First-principles data

formula; symmetry; theory; ρ_calc [g/cm^3]; energy above the convex hull of competing phases [meV per atom]; E_coh [eV atom⁻¹]
lithium magnesium tantalum oxide LiMg5TaO8; Immm; r2SCAN meta-GGA; 4.71; 71; 5.62